At the HSE06 on r²SCAN+rVV10 geometries level, a free-standing (010) slab of polar orthorhombic (Pca21) HfO2 with 3 cation layers (polar axis [001], no adsorbates) (remark: this method missed its lab check; it may have no barrier to the lower form; only metastable; the k-mesh can miss a band edge) shows an ionisation energy (from the bulk band edge, face with the higher vacuum level) of 8.87 eV and an ionisation energy (from the bulk band edge, face with the lower vacuum level) of 8.67 eV.
At the one-shot HSE06 on r²SCAN+rVV10 orbitals and geometries level, a free-standing (010) slab of polar orthorhombic (Pca21) ZrO2 with 8 cation layers (c as the polar axis, 2 O removed from each side per 27 Å² cell, 2 F added for every O removed) (remark: not checked against measurements; the k-mesh can miss a band edge) shows an ionisation energy (mean of both faces) of 8.57 eV, an electron affinity (mean of both faces) of 3.02 eV and a computed band gap (counting any surface states) of 5.55 eV.
According to r²SCAN+rVV10, a free-standing (101) film of 6 cation layers cut from tetragonal (P42/nmc) ZrO2 (indexed on a 3.6 × 3.6 × 5.2 Å cell, bare, doped with 2 La for Zr and 1 O vacancy per 45 Å² cell, dopants in the middle layers) (remark: not checked against measurements; the doped film is only metastable; the k-mesh can miss a band edge) has an ionisation energy (face with the higher vacuum level) of 7.15 eV, an ionisation energy (face with the lower vacuum level) of 6.66 eV, an electron affinity (face with the higher vacuum level) of 3.41 eV, an electron affinity (face with the lower vacuum level) of 2.92 eV and a computed band gap (counting any surface states) of 3.74 eV.
According to r²SCAN+rVV10, a free-standing (-101) film of 8 cation layers cut from monoclinic (P21/c) Hf0.5Zr0.5O2 (Hf and Zr in alternate planes, 2×1 cell, bare) (remark: the same calculation in HSE06 missed its lab check; the k-mesh can miss a band edge) has an ionisation energy (from the bulk band edge, mean of both faces) of 6.70 eV.
At the one-shot HSE06 on r²SCAN+rVV10 orbitals and geometries level, an unsupported (100) thin film of brookite-phase TiO2 with 6 cation layers (indexed to lattice parameters 9.2, 5.4 and 5.1 Å, both faces N-substituted, each with 1 × (2 N for 3 O) per 28 Å² cell) (remark: this method missed its lab check; the k-mesh can miss a band edge) shows an ionisation energy (from the bulk band edge, mean of both faces) of 7.41 eV.
At the one-shot HSE06 on r²SCAN+rVV10 orbitals and geometries level, a free-standing (111) film of 5 cation layers cut from cubic (fluorite, Fm-3m) CeO2 (with 3 H2O taken up on each face per 51 Å² cell) (remark: this method missed its lab check; sensitive to the arrangement of H; the k-mesh can miss a band edge) shows an ionisation energy (from the bulk band edge, face with the higher vacuum level) of 7.16 eV and an ionisation energy (from the bulk band edge, face with the lower vacuum level) of 6.74 eV.
According to r²SCAN+rVV10, the 3-cation-layer rutile (P42/mnm) GeO2(110) slab in vacuum (bare surfaces) (remark: not checked against measurements; the k-mesh can miss a band edge) has an ionisation energy (mean of both faces) of 8.01 eV, an electron affinity (mean of both faces) of 6.02 eV and a computed band gap (counting any surface states) of 1.99 eV.
According to one-shot HSE06 on r²SCAN+rVV10 orbitals and geometries, a β-Ga2O3 film (C2/m phase, (100) orientation, free-standing, 6 cation layers) (indexed on a 12.2 × 3.0 × 5.8 Å cell, 2×1 cell, with 1 × (O replaced by 2 F) on each face per 35 Å² cell) (remark: this method missed its lab check; the k-mesh can miss a band edge) has an ionisation energy (from the bulk band edge, mean of both faces) of 10.41 eV.
According to one-shot HSE06 on r²SCAN+rVV10 orbitals and geometries, a free-standing wurtzite (P6_3mc) GaN(0001) slab with 2 cation layers (bare, faces named by its polarization as cut) (remark: not checked against measurements; the film left that phase as it relaxed, and what it became depends on the search; the k-mesh can miss a band edge) has an ionisation energy (polarization's positive face) of 6.31 eV, an ionisation energy (polarization's negative face) of 6.31 eV, an electron affinity (polarization's positive face) of 2.46 eV, an electron affinity (polarization's negative face) of 2.46 eV and a computed band gap (counting any surface states) of 3.85 eV.
At the one-shot HSE06 on r²SCAN+rVV10 orbitals and geometries level, a free-standing (101) film of 6 cation layers cut from tetragonal (P42/nmc) HfO2 (indexed on a 3.6 × 3.6 × 5.2 Å cell, bare, doped with 1 Ca for Hf and 1 O vacancy per 45 Å² cell, dopants in the second cation layer) (remark: not checked against measurements; the doped film is only metastable; the k-mesh can miss a band edge) shows an ionisation energy (face near the dopants) of 7.01 eV, an ionisation energy (far face) of 7.91 eV, an electron affinity (face near the dopants) of 1.53 eV, an electron affinity (far face) of 2.43 eV and a computed band gap (counting any surface states) of 5.48 eV.
According to r²SCAN+rVV10, a free-standing (11-20) film of 10 cation layers cut from wurtzite (P63mc) ZnO (with 3 HF taken up on each face per 29 Å² cell) (remark: the same calculation in HSE06 missed its lab check; sensitive to the arrangement of H; the k-mesh can miss a band edge) has an ionisation energy (from the bulk band edge, mean of both faces) of 6.81 eV.
According to HSE06 on r²SCAN+rVV10 geometries, a free-standing (0001) film of 6 cation layers cut from hexagonal (P-3m1) La2O3 (indexing cell: 3.9 × 3.9 × 6.1 Å, adsorbates: none) (remark: this method missed its lab check; the k-mesh can miss a band edge) has an ionisation energy (from the bulk band edge, mean of both faces) of 6.29 eV.